When bis(N,N'-diisopropylacetamidinato)cobalt adsorbed on bare Cu(111) (adsorbed without dissociation, 0.67/nm²) is calculated with r2SCAN+rVV10 (remark: partly dissociated, with a bond stretched by over 18%), the shortest Co_ads–Cu_surf bond distance is 2.49 angstrom, the shortest N_ads–Cu_surf bond distance is 2.19 angstrom, the largest-magnitude change in Co-N bond length on adsorption (signed) is 0.749 angstrom, the largest-magnitude change in C-N bond length on adsorption (signed) is 0.081 angstrom and the largest C-C bond length change, adsorbed minus free molecule is -0.021 angstrom.